| compound | space group | method | remark | result |
|---|---|---|---|---|
| Na2SrNpCl8 | No. 10 | HSE06 | - | theoretical smallest valence-to-conduction band separation at the same k-point 2.97 eV |
| Y2CoMnO6 | P21/c | r²SCAN+U | - | VB effective density of states at room temperature 2.1e+20 per cm³; energy separation to the next valence band of the same spin 0.00 eV; absolute VBM↑–VBM↓ separation 0.02 eV |
| BaSr2CaS4 | No. 10 | r²SCAN+rVV10 | - | Bader volume averaged over Ba sites 25.6 Å^3; Bader volume averaged over Sr sites 19.0 Å^3; Bader volume averaged over Ca sites 14.6 Å^3; Bader volume averaged over S sites 35.6 Å^3 |
| Th2PtP2 | P63/mmc | r²SCAN | - | Bader volume averaged over Th sites 22.1 Å^3; Bader volume averaged over Pt sites 21.4 Å^3; Bader volume averaged over P sites 22.7 Å^3 |
| Rb4CrSe4 | No. 137 | r²SCAN+rVV10 | - | number of electrons in occupied 4p states per Rb atom 6.0; Rb 4p-band center vs. VBM (occupied states) -10.99 eV; number of electrons in occupied 3d states per Cr atom 4.8; Cr 3d-band center vs. VBM (occupied states) -2.26 eV; number of electrons in occupied 4p states per Se atom 5.0; Se 4p-band center vs. VBM (occupied states) -1.70 eV |
| TiNi15Al4 | No. 123 | r²SCAN | - | Ni–Al nearest-neighbor distance 2.48 Å; closest Ni–Ni contact distance 2.49 Å; Ti–Ni nearest-neighbor distance 2.50 Å |
| SrBi2F8 | No. 12 | r²SCAN | - | mean atoms-in-molecules (AIM) charge on Sr 1.77 e; mean atoms-in-molecules (AIM) charge on Bi 2.28 e; mean atoms-in-molecules (AIM) charge on F -0.79 e |
| Sm(IO3)3 | P21/c | r²SCAN shifted to the HSE06 gap | 4f levels left out | E_onset (direct absorption, α = 1/μm) 5.05 eV; theoretical absorption edge offset above E_g 0.06 eV; E_onset (direct absorption, α = 10/μm) 5.27 eV; α_direct at λ = 589 nm 0.00 per μm; maximum theoretical PV efficiency for a 0.5-micrometer-thick absorber (direct absorption only) 0.0 % |
| Mg3Ni2IrIn3 | No. 189 | r²SCAN | - | ΔH_f -0.19 eV/atom |
| CaAg2F6 | No. 2 | r²SCAN+rVV10 | - | main component V_zz of the EFG tensor at Ag -18.5 ×10²¹ V/m²; EFG asymmetry parameter η at the Ag site 0.34; main component V_zz of the EFG tensor at Ca -1.35 ×10²¹ V/m²; EFG asymmetry parameter η at the Ca site 0.77; unsigned quadrupole coupling constant (QCC) of Ca 1.34 MHz; highest nuclear quadrupole resonance frequency of calcium 0.268 MHz |
| TlEuI3 | No. 63 | r²SCAN+rVV10 | - | spin splitting between the valence band edges 2.51 eV; opposite-spin conduction band edge above the CBM 0.28 eV |
| Ba3AuSi2 | P21/c | r²SCAN | - | mean atoms-in-molecules (AIM) charge on Ba 1.10 e; mean atoms-in-molecules (AIM) charge on Au -1.33 e; mean atoms-in-molecules (AIM) charge on Si -0.99 e |
| AuIn | Pnma | r²SCAN | - | bare intraband plasma frequency ħω_p 6.96 eV; lowest bare plasma energy over all polarisations 6.10 eV; lowest plasmon energy 10.43 eV; plasmonic figure of merit −ε′/ε″ at 633 nm 1.2; absorptance averaged over the solar spectrum in the opaque limit 20 %; T_vis of a 10 nm film 17 % |
| YFe2SiB | No. 107 | r²SCAN + SOC | - | anisotropy constant K 1.57 MJ/m³; magnetic anisotropy ΔE 0.33 meV per magnetic atom |
| Am6Mg7H26 | No. 12 | r²SCAN | - | theoretical band gap 0.29 eV |
| Hf3N4 | No. 166 | r²SCAN shifted to the HSE06 gap | - | theoretical absorption edge offset above E_g 0.72 eV; E_onset (direct absorption, α = 10/μm) 3.62 eV; α_direct at λ = 589 nm 0.00 per μm; maximum theoretical PV efficiency for a 0.5-micrometer-thick absorber (direct absorption only) 6.2 % |
| K3CeU3Se8 | No. 166 | r²SCAN+rVV10 | - | main component V_zz of the EFG tensor at K -1.08 ×10²¹ V/m²; EFG asymmetry parameter η at the K site 0.68; unsigned quadrupole coupling constant (QCC) of K 1.58 MHz; highest nuclear quadrupole resonance frequency of potassium 0.847 MHz |
| Na3DyBi2S6 | No. 12 | r²SCAN shifted to the HSE06 gap | - | long-wavelength refractive index 2.63; high-frequency dielectric constant ε_∞ 6.93; refractive index at 589 nm 2.86; Δn (long-wavelength limit) 0.209; Δn at 589 nm 0.285; Abbe number (ν_d) 9.0 |
| Th4AmO10 | No. 139 | r²SCAN | - | abs(m_spin) on Am (SOC) 4.66 μ_B; net spin magnetisation including spin-orbit coupling 4.83 μB per formula unit |
| La2AgSbS5 | No. 36 | r²SCAN | - | number of electrons in occupied 4d states per Ag atom 9.8; Ag 4d-band center vs. VBM (occupied states) -4.17 eV; number of electrons in occupied 5d states per La atom 1.7; number of electrons in occupied 4f states per La atom 0.2; La 4f-band center vs. VBM (occupied states) -2.18 eV; number of electrons in occupied 5s states per Sb atom 1.9 |
| Er5Ni2Te2 | Cmcm | r²SCAN | - | R at λ = 450 nm 37 %; R at λ = 550 nm 41 %; R at λ = 633 nm 41 %; R at λ = 650 nm 43 % |
| LaRhPtAl2 | P4/nmm | r²SCAN | - | bare intraband plasma frequency ħω_p 3.77 eV; lowest bare plasma energy over all polarisations 2.85 eV; lowest plasmon energy 13.67 eV; plasmonic figure of merit −ε′/ε″ at 633 nm 0.14; absorptance averaged over the solar spectrum in the opaque limit 41 %; T_vis of a 10 nm film 28 % |
| Cs2CaEuSb2 | No. 115 | r²SCAN+rVV10 | - | Sb 5s-band center vs. VBM (occupied states) -8.75 eV; number of electrons in occupied 5p states per Sb atom 4.5; Sb 5p-band center vs. VBM (occupied states) -1.89 eV |
| Sc4Rh3Au | No. 47 | r²SCAN | - | volume 17.3 Å³ per atom |
| CrMnAs | No. 129 | r²SCAN | - | real relative permittivity (n² − k²) at 633 nm 7.4; imaginary part of the dielectric function at 633 nm 16 |
| Cs2Na3H5 | No. 12 | r²SCAN | - | electron effective mass for density of states calculations 0.92 m₀; N_C (300 K) 2.2e+19 per cm³; ΔE to next CB 0.40 eV; hole effective mass m_h* 4.1 m₀; m*_DOS,h 5.5 m₀; VB effective density of states at room temperature 3.2e+20 per cm³ |
| CuZn4Al | No. 69 | r²SCAN | - | bulk modulus B 91 GPa |
| Ac2AlN3 | No. 64 | r²SCAN | - | ΔH_f -1.44 eV/atom |
| RbScVCl6 | No. 163 | r²SCAN+U+rVV10 shifted to the HSE06 gap | - | E_onset (direct absorption, α = 1/μm) 3.41 eV; theoretical absorption edge offset above E_g 0.08 eV; E_onset (direct absorption, α = 10/μm) 3.48 eV; α_direct at λ = 589 nm 0.00 per μm; maximum theoretical PV efficiency for a 0.5-micrometer-thick absorber (direct absorption only) 1.0 % |
| Sr7Ni | No. 15 | r²SCAN | - | bulk modulus B 13 GPa |
| MgSe | No. 166 | r²SCAN+rVV10 | - | Mg–Se nearest-neighbor distance 2.55 Å |
| Ag3Au4Zn4 | No. 2 | r²SCAN | - | DOS(E_F) 0.24 per eV per atom |